First-principles data

HfTeS₄ in C2/m, #12 by r²SCAN+D3(BJ) (remark: without LO-TO splitting) → top zone-centre optical mode 326 cm^-1